Na3Pb2NbS6 (C2/m) by r2SCAN -> energy spacing of the two uppermost valence bands 1.05 eV
monoclinic YZrNi2 (P2_1/m) by r2SCAN -> NN Zr–Ni separation 2.57 Å, Ni–Ni nearest-neighbor distance 2.62 Å, NN Y–Ni separation 2.80 Å
trigonal ordered Mg0.5Zn0.5RhGa (P-3m1) by r2SCAN -> C11 244 GPa, C12 117 GPa, C13 79.9 GPa, C33 204 GPa, C44 36.2 GPa, C14 35.0 GPa
tetragonal V2CuAl (I4/mmm) by r2SCAN -> ħω_p (intraband, unscreened) 3.68 eV, smallest principal value of unscreened ħω_p 3.34 eV, lowest plasmon excitation energy 17.52 eV, αs (opaque sample) 47 %, visible light transmittance of a 10 nm film 16 %, spectral width of the indefinite-permittivity range 0.00 eV
monoclinic Pt3Te2 (C2/c) by r2SCAN -> calculated band-gap energy (incl. SOC) 0.00 eV
orthorhombic MgSiAsP (I2_12_12_1) by HSE06 -> calculated smallest valence-to-conduction band separation at the same k-point 1.89 eV, calculated band-gap energy (incl. SOC) 1.87 eV
monoclinic Ni3SnS4 (C2) by r2SCAN -> density of states at the Fermi energy 0.19 per eV per atom
monoclinic KSc5Se8 (C2/m) by r²SCAN+rVV10 -> energy spacing of the two uppermost valence bands 0.00 eV
Na3In2CrO6 (C2/m) by r²SCAN+U -> E_hull 27 meV/atom, density 5.29 g/cc
tetragonal Nb5SiB2 (I4/mcm) by r2SCAN -> plasma frequency ωp 3.12 eV, root-mean-square Fermi velocity 3.81 ×10⁵ m/s, ρ0 × λ 20.4 ×10⁻¹⁶ Ω m², smallest principal plasma frequency 2.95 eV, maximum Drude plasma frequency 3.20 eV, ρλ product along the best axis 19.3 ×10⁻¹⁶ Ω m²
cubic ScHfCo2 (Fm-3m) by r2SCAN (remark: metallic, and in good metals electrons carry most of the heat) -> B/G 1.64, P-wave velocity VP 5.13 km s⁻¹, shear-wave speed cs 2.98 km s⁻¹, average sound speed v_avg 3.30 km s⁻¹, Debye characteristic temperature 394 K, κph,min 0.99 W/m·K
monoclinic C17H15CdNO6 (C2/c) by r²SCAN+rVV10 -> EFG Vzz (N) -6.36 ×10²¹ V/m², asymmetry parameter η of the N EFG tensor 0.11, N NQCC (absolute value) 3.15 MHz, N NQR frequency ν_NQR (highest line) 2.45 MHz, EFG Vzz (Cd) 11.1 ×10²¹ V/m², asymmetry parameter η of the Cd EFG tensor 0.82